Simulation summary

According to DFT (r2SCAN), the gadolinium aluminum germanide Gd2AlGe6 (space group C2/m, No. 12) has a logarithmic volume derivative of the magnetic moment of 0.05 and a bulk modulus (K) of 80.5 GPa. At the DFT (r2SCAN) level, Mg7Zn (space group I4/mmm) shows an elastic tensor component C11 of 58.3 GPa, an elastic tensor component C12 of 27.2 GPa, an elastic tensor component C13 of 39.6 GPa, an elastic tensor component C33 of 44.9 GPa, an elastic tensor component C44 of 30.9 GPa and an elastic tensor component C66 of 27.6 GPa. At the r2SCAN+rVV10 level, La8As3Te4Se (space group R-3m, No. 166) shows a density of states at the Fermi level with spin-orbit coupling of 0.41 per eV per atom. According to DFT (r2SCAN), Fe3Ni2Rh3 (space group Immm) has a V/N of 12.7 Å3/atom. At the DFT (r2SCAN) level, Ta4NbB6 (space group Cmmm) shows an imaginary dielectric function ε_2 (interband only) at 3 eV of 14 and an imaginary dielectric function ε_2 (interband only) at 5 eV of 12. At the r2SCAN+rVV10 level, the cesium samarium bismuth telluride Cs3Sm2BiTe6 (space group C2/m, No. 12) shows an average electron effective mass of 0.72 mₑ. According to r2SCAN+rVV10, C13H10Cl5NO (space group P-1, No. 2) has an electron occupation of the 2p subshell per nitrogen atom of 3.4, an occupied N 2p band center relative to the valence band maximum of -3.98 eV, an electron occupation of the 3p subshell per chlorine atom of 5.0 and an occupied Cl 3p band center relative to the valence band maximum of -3.52 eV. At the r2SCAN+rVV10 level, the thallium bismuth cadmium bromide TlBiCdBr6 (space group P-31c, No. 163) shows an E_f of -0.91 eV atom⁻¹. At the r2SCAN+rVV10 level, C18H14N8 (space group P-1, No. 2) shows a Bader partial charge averaged over C sites of 0.28 e, a Bader partial charge averaged over H sites of 0.11 e and a Bader partial charge averaged over N sites of -0.84 e. At the r2SCAN+U level, Th4UO10 (space group R-3m) shows an electron effective mass in the ab plane of 3.7 mₑ. At the DFT (r2SCAN) level, La6N3SeS2 (space group C2/m, No. 12) shows a V/N of 22.3 Å3/atom. At the DFT (r2SCAN) level, intermetallic BaPd4In4 (space group I4/m, No. 87) shows a V/N of 24.1 Å3/atom.